Computed values

Formula  Symmetry  System  Method  Remark  Result
monoclinic SnPtS2TeSe  C2/m  -1.2% uniaxial strain along [010]  rVV10  -  volume 24.6 Å3/atom
trigonal CsRbLiInH6  P3m1  +0.8% biaxial strain in the (0001) plane  GGA-PBEsol  -  static εr 11.0
monoclinic Li2Ga2S3Se  C2  -  r2SCAN meta-GGA  -  volume 20.8 Å3/atom
trigonal In2Al4N3As3  P3m1  -  r2SCAN-L  -  average DOS within approximately ±0.4 eV of the Fermi level 0.071 states/eV per atom
CsKMg2P2  P4mm  -  HSE06 hybrid DFT  -  calculated smallest valence-to-conduction band gap at the same k-point 2.219 eV
hexagonal NbMo2Se2Te4  P-6m2  -  HSE06 hybrid DFT  -  calculated band gap 0.00 eV
tetragonal barium iridium antimonide BaIr2Sb2  I4/mmm  -  GGA-PBEsol  -  lowest q = 0 optical phonon frequency ν_opt (minus sign if imaginary) 72.84 1/cm; e-ph resistivity at room temperature (I ∥ ab) 63.98 μΩ-cm; phonon resistivity ρph parallel to c at room temperature 41.25 μΩ-cm; λep 0.615; electronic mean free path ℓ at room temperature 3.479 nm
Hf2SnGeO8  Cmm2  -  mBJ  -  me* 0.53 m_0
cubic intermetallic Pt7Ni  Fm-3m  -  r2SCAN+rVV10  doubtful  magnetic moment per atom 0.40 Bohr magnetons per atom
cubic barium strontium nickel oxide BaSrNi2O6  Fm-3m  -  PET-OMat-S (machine-learned potential)  -  θD from the mean sound velocity 371.7 K
cubic Hf3SiO8  P-43m  -  DD-RSH-CAM  -  calculated smallest valence-to-conduction band gap at the same k-point 7.197 eV
trigonal barium strontium gallium oxide BaSrGa4O8  P-31m  -  GGA-PBEsol  without LO-TO splitting  top zone-centre optical mode 839 1/cm